Simulation summary

DFT (PBEsol) gives T2-MgAl2C2 (uniaxial strain ε = +2% along [11-20]) a CBM effective mass of 0.36 m0.